MACE-MPA-0 (machine-learned potential) run on PbSi5C6 in P3m1, No. 156 finished: min. optical phonon freq. at Γ (imag. as negative) = 76.61 cm⁻¹
GGA-PBEsol run on Y2InN3 in P-3m1, No. 164, at 10 GPa finished: min. optical phonon freq. at Γ (imag. as negative) = 110.8 cm⁻¹, average ε∞ = 9.057
GGA-PBE run on delafossite copper indium oxide in R-3m, No. 166, +0.75% biaxial strain in the (0001) plane finished: min. optical phonon freq. at Γ (imag. as negative) = 121.7 cm⁻¹
MACE-MPA-0 (machine-learned potential) run on Cu2PtNi in R3m finished: min. optical phonon freq. at Γ (imag. as negative) = 67.40 cm⁻¹
DFT-LDA run on HgSb3 in Pm-3m finished: min. optical phonon freq. at Γ (imag. as negative) = -52.84 cm⁻¹
PET-OMat-S (machine-learned potential) run on ZrVTi2Si4 in Pmmm, No. 47 finished: min. optical phonon freq. at Γ (imag. as negative) = -112.8 cm⁻¹
EAM (force field) run on L12 NiAu3 finished: min. optical phonon freq. at Γ (imag. as negative) = 82.92 cm⁻¹
rVV10 run on SnGeSeTe in R3m, No. 160 finished: min. optical phonon freq. at Γ (imag. as negative) = 57.80 cm⁻¹
PET-OMAD-S (machine-learned potential) run on PbGeSi4N8 in R3m finished: min. optical phonon freq. at Γ (imag. as negative) = 133.7 cm⁻¹
r²SCAN run on WSeTe, two-dimensional (2D) nanosheet, +1.2% biaxial strain in its plane finished: min. optical phonon freq. at Γ (imag. as negative) = 139.4 cm⁻¹
r²SCAN+D3(BJ) run on hcp Cd in P63/mmc finished: min. optical phonon freq. at Γ (imag. as negative) = 39.26 cm⁻¹
GGA-PBEsol run on CaZnO2 in P-4m2, No. 115, +1.5% biaxial strain in the (001) plane, other dimensions held finished: min. optical phonon freq. at Γ (imag. as negative) = 179.2 cm⁻¹
MACE-MPA-0 (machine-learned potential) run on K3Ta2NbS9 in P4/mmm, No. 123 finished: min. optical phonon freq. at Γ (imag. as negative) = -125.4 cm⁻¹
MACE-MPA-0+D3(BJ) (machine-learned potential) run on β-tellurium(VI) oxide finished: min. optical phonon freq. at Γ (imag. as negative) = 214.2 cm⁻¹
MACE-MPA-0+D3(BJ) (machine-learned potential) run on rhombohedral moly disulfide, at 0.5 GPa finished: min. optical phonon freq. at Γ (imag. as negative) = 293.1 cm⁻¹
MACE-MPA-0 (machine-learned potential) run on zirconium orthogermanate (ZrGeO4) in P-4m2, No. 115 finished: min. optical phonon freq. at Γ (imag. as negative) = -69.07 cm⁻¹